| Formula | System | Functional | Remark | WF [eV] |
|---|---|---|---|---|
| WNbS2Se2 | sheet | DFT-PBEsol | - | 5.68 |
| ordered TiSnS$_{3.5}$Se$_{0.5}$ | two-dimensional crystal, uniaxial Δa/a$_0$ = +3.2%, with a the shortest lattice vector | DFT (LDA) | doubtful | 6.27 |
| ReTeSe | two-dimensional crystal | DFT-r2SCAN | - | 4.20 |
| TaS$_2$ | two-dimensional crystal | DFT-r2SCAN | - | 5.06 |
| In$_6$SSe$_2$Te$_6$ | two-dimensional crystal, lattice parameters set to Sb$_6$SSe$_2$Te$_6$ values | DFT-r2SCAN | doubtful | 5.57 |
| ordered FeS$_{0.5}$Se$_{0.5}$ | two-dimensional crystal, uniaxial Δa/a$_0$ = +1.5%, with a the shortest lattice vector | PBE0 | doubtful: the k-mesh, or the interpolation on it, may be too coarse | 4.70 |
| ordered MoSe$_{0.5}$Te$_{1.5}$ | two-dimensional crystal | rSCAN | doubtful | 4.60 |
| FePTe3 | sheet, +4% uniaxial strain in its plane, at right angles to a shortest lattice vector | DFT (LDA) | doubtful | 4.95 |
| NbMoSe4 | sheet | vdW-DF-cx | - | 5.58 |
| ordered Ta$_{0.5}$Nb$_{0.5}$SSe | two-dimensional crystal, ε$_{biax}$ = -0.8% in plane | DFT-r2SCAN | - | 5.04 |
| NbMoS$_4$ | two-dimensional crystal, uniaxially strained in-plane by +3%, normal to a shortest lattice vector | DFT-r2SCAN | - | 6.17 |
| CoTe$_2$ | two-dimensional crystal | revPBE | - | 4.79 |
| Nb$_5$S$_8$ | two-dimensional crystal, ε$_{biax}$ = +0.8% in plane | RPBE | - | 5.86 |
| MoReSe$_4$ | two-dimensional crystal, uniaxial Δa/a$_0$ = +1.5%, with a the shortest lattice vector | optB88-vdW | - | 4.54 |
| PdNb$_2$Te$_6$ | two-dimensional crystal, ε$_{biax}$ = -1.5% in plane | rev-vdW-DF2 | - | 4.72 |
| LaYTe$_6$ | two-dimensional crystal | rSCAN | - | 5.07 |
| CuO | two-dimensional crystal, lattice parameters set to SnO values | PBE+SOC | - | 4.68 |
| PbTl$_2$GeTe$_2$ | two-dimensional crystal, uniaxial Δa/a$_0$ = -1.2%, with a the shortest lattice vector | DFT-PBEsol | - | 5.14 |
| WPt$_2$Se$_6$ | two-dimensional crystal | DFT-PBEsol | - | 4.56 |
| NaGaSeTe | sheet | DFT-r2SCAN | doubtful | 4.77 |
| NbSnTe$_4$ | two-dimensional crystal | DFT-PBE | - | 5.01 |
| Ga$_2$SeTe$_2$ | two-dimensional crystal | DFT-r2SCAN | - | 5.32 |
| FeVSe$_2$Te$_2$ | two-dimensional crystal | MS2 | doubtful | 4.42 |
| VOCl | sheet | WC | - | 5.33 |